DFT results

Formula	Symmetry	Method	Result
Ni<sub>3</sub>In<sub>2</sub>Te<sub>2</sub>	R-3m	DFT (r2SCAN)	shortest Ni–Te bond length 2.44 Å; shortest Ni–In bond length 2.74 Å
LaIrZn<sub>2</sub>	Cmcm	DFT (r2SCAN)	shortest Ir–Zn bond length 2.62 Å; shortest La–Ir bond length 2.76 Å